DFT results

Si-CH3-terminated α-cristobalite SiO2(101) at 4.9 groups nm⁻², etch step (*O)3Si(CH3) + HF(g) + HF(g) → (*O)2SiF(CH3) + *OH + HF(g) (HF breaking the Si-O back bond, with a second HF as the proton's relay), 1.63 nm² cell | r2SCAN+rVV10 | position of the slab's highest filled level prior to reaction, with the vacuum level set to zero -7.32 eV | vacuum-referenced lowest unoccupied eigenvalue of the slab prior to the step -0.65 eV | slab HOMO energy vs. vacuum after reaction, with any gas-phase product removed -7.22 eV | E_LUMO of the reacted slab (E_vac = 0, any gas product removed) -0.65 eV